First-principles data

According to r2SCAN+rVV10, MeSH adsorbed on amorphous SiO2 with 2.1 OSiMe3 and 2.1 OH per nm² (coverage 0.69 per nm², intact) (remark: distant slab atoms move, so it may depend on the cell's size; one small patch, and a learned potential made the glass; the surface is metastable, as it has a lower form) has a shortest hydrogen bond (S-H···O, from the adsorbate's H to the acceptor) of 2.08 Å, a largest change in S-C bond length on adsorption of 0.005 Å, a largest change in S-H bond length on adsorption of 0.005 Å and a largest change in C-H bond length on adsorption of 0.003 Å.